Computed values

CoCu2 in I4/mmm, (0 0 1)-oriented surface, 16.5 Å thick film | DFT (r2SCAN) (remark: doubtful: it includes the strain energy of another functional's geometry) | γ_surf: 1.75 J m-2
Sr2AgBi in Fm-3m, (1 1 0)-oriented surface, 11.2 Å thick film | DFT (PBEsol) | γ_surf: 0.56 J m-2
ZrTa2Si2 in P4/mbm, (101) surface, 9.3 Å film | SOGGA (remark: doubtful: it includes the strain energy of another functional's geometry) | γ_surf: 2.95 J m-2
Ti3In2Se6 in C2/m, (0 1 0)-oriented surface, 10.6 Å thick film | hybrid DFT (HSE06) (remark: doubtful: it includes the strain energy of another functional's geometry) | γ_surf: 0.45 J m-2
Sc3Ni2Ga in P4/mmm, (110) surface, 11.2 Å film | PET-OMat-S (machine-learned potential) | γ_surf: 1.19 J m-2
MnFe3PtNi3 in P4mm, (1 1 0)-oriented surface, 7.3 Å thick film | SevenNet-0 (machine-learned potential) | γ_surf: 1.53 J m-2
Y2SSe2 in Immm, (0 1 0)-oriented surface, 5.6 Å thick film | DFT-LDA (remark: doubtful: it includes the strain energy of another functional's geometry) | γ_surf: 0.50 J m-2
AgCd2GaS4 in I-42m, (1 0 0)-oriented surface, 11.5 Å thick film | hybrid DFT (HSE06) | γ_surf: 0.62 J m-2
Ag2S3 in Fdd2, (1 0 0)-oriented surface, 15.0 Å thick film | DFT-LDA (remark: doubtful: it includes the strain energy of another functional's geometry) | γ_surf: 0.57 J m-2
TiZn in P4/mmm, (1 0 1)-oriented surface, 18.0 Å thick film | DFT-LDA (remark: doubtful: it includes the strain energy of another functional's geometry) | γ_surf: 2.06 J m-2
LiInSi2O6 clinopyroxene, (0 0 1)-oriented surface, 7.6 Å thick film | r2SCAN+D3(BJ) (remark: doubtful: the cell's symmetry or starting geometry may have kept it from a lower structure) | γ_surf: 1.73 J m-2
HfRhCoGa in F-43m, (1 1 0)-oriented surface, 6.5 Å thick film | DFT (PBEsol) | γ_surf: 1.93 J m-2
YMn2PN in Cmcm, (1 0 0)-oriented surface, 7.1 Å thick film | DFT (r2SCAN) | γ_surf: 1.71 J m-2
Lu2Au2In in P4/mbm, (100) surface, 11.6 Å film | hybrid DFT (HSE06) (remark: doubtful: it includes the strain energy of another functional's geometry) | γ_surf: 1.39 J m-2
FeCo4 in R-3m, (0001)-oriented surface, 4.0 Å thick film | PBEsol+SOC | γ_surf: 2.92 J m-2
MgRhNiIn in F-43m, (1 1 0)-oriented surface, 6.6 Å thick film | vdW-DF3-opt1 (remark: doubtful: it includes the strain energy of another functional's geometry) | γ_surf: 1.47 J m-2
Tl2GeF6 in P-3m1, (11-20) surface, 5.8 Å film | DFT (PBEsol) | γ_surf: 0.19 J m-2
Mo3GeSi5 in Imm2, (0 1 0)-oriented surface, 4.8 Å thick film | DFT (r2SCAN) | γ_surf: 2.82 J m-2
Zn2SnGeAs4 in I-4, (1 0 0)-oriented surface, 8.6 Å thick film | hybrid DFT (HSE06) | γ_surf: 0.87 J m-2
Co3NiCu3 in I4mm, (1 0 0)-oriented surface, 3.7 Å thick film | PET-OMat-S (machine-learned potential) | γ_surf: 2.14 J m-2
SrCu3 in R-3m, (11-20)-oriented surface, 8.3 Å thick film | DFT (r2SCAN) | γ_surf: 1.03 J m-2
BaPtSi3 in I4mm, (1 0 0)-oriented surface, 8.8 Å thick film | GAM (remark: doubtful: it includes the strain energy of another functional's geometry) | γ_surf: 0.66 J m-2
InAlAsSb in R3m, (11-20)-oriented surface, 4.3 Å thick film | r2SCAN+SOC (remark: doubtful: it includes the strain energy of another functional's geometry) | γ_surf: 0.44 J m-2
Nb4AgSnC2 in P-6m2, (11-20)-oriented surface, 4.8 Å thick film | DFT (PBEsol) | γ_surf: 2.34 J m-2